- EuAl2Ge2 [P-3m1]: hybrid DFT (HSE06) calculated bandgap 0.0 eV
- K2LiInAs2 [Cmce]: TM (remark: doubtful: it includes the strain energy of another functional's geometry) E_form -0.6 eV per atom
- EuPtGe3 [I4mm], (100) surface, 4.4 Å film: hybrid DFT (HSE06) calculated bandgap 0.0 eV
- PdAu6Sn [P-6m2], neutral Au vacancy defect (Vac(Au)) (site 2 of 2), 24-atom supercell, elemental reference states: MS-PBEl (remark: doubtful: it includes the strain energy of another functional's geometry) E_f 0.5 eV
- BaNi3Ga2 [P-1]: vdW-DF N(E) within ~0.4 eV of EF 0.686 states/eV per atom
- Ag2GaAl6(100) surface [C2/m], 16.9 Å thick film: DFT (PBEsol) surface energy σ 1.1 J m-2
- Sr3ScTi2O9 [P-3m1]: BEEF-vdW N(E) within ~0.4 eV of EF 0.451 states/eV per atom
- ordered Hg0.125Zn0.875Se [Pm], substitutional P impurity at the Se site (P(Se)) (site 3 of 8), substitution level 1/16: hybrid DFT (HSE06) (remark: doubtful: a missing or small moment may come from starting with too little spin, or none) calculated widest band gap in the vicinity of the Fermi level 1.688 eV, net μ_spin per cell 0.000 μ_B, maximum site-projected spin moment 0.000 μ_B